Computed values

bcc Mo bicrystal containing interstitial C at an asymmetric Σ75 boundary, (3 -4 0)∥(2 -11 10), misoriented by 52.2°, site ranked 118 of 140 by stability with a machine-learned interatomic potential (1 = most stable), 0.67 solute atoms/nm²
functional: PBEsol + Landauer transport
remark: the same calculation in r2SCAN missed its lab check on pure metals' clean boundaries
solute contribution to the specific grain boundary resistance: 0.027 fΩ m²
area-specific resistance: 0.933 fΩ m²
R̄ (incident from (3 -4 0) grain): 53.5 %
R̄ (incident from (2 -11 10) grain): 52.8 %
Landauer conductance per unit cross-sectional area: 0.5695 ×10¹⁵ S/m²

Zn segregated at the fcc Cu Σ5 (210)[001] symmetric tilt GB, substitutional at Cu site, 3.5 solute atoms/nm²
functional: LAK + Landauer transport
remark: the same calculation in r2SCAN missed its lab check on pure metals' clean boundaries; may not be converged
solute contribution to the specific grain boundary resistance: -0.013 fΩ m²
area-specific resistance: 0.132 fΩ m²
mean reflection coefficient for electrons: 13.2 %
Landauer conductance per unit cross-sectional area: 1.002 ×10¹⁵ S/m²

O guest atom in an interstitial hole of the asymmetric 22° (10 -9 -1 7)/(5 -11 6 7) grain boundary of A3 (hcp) Ru, site ranked 55 of 136 by stability with a machine-learned interatomic potential (1 = most stable), 0.84 solute atoms/nm²
functional: LAK + Landauer transport
remark: the same calculation in r2SCAN missed its lab check on pure metals' clean boundaries
solute contribution to the specific grain boundary resistance: -0.007 fΩ m²
area-specific resistance: 0.657 fΩ m²
R̄ (incident from (10 -9 -1 7) grain): 50.6 %
R̄ (incident from (5 -11 6 7) grain): 51.7 %
Landauer conductance per unit cross-sectional area: 0.7781 ×10¹⁵ S/m²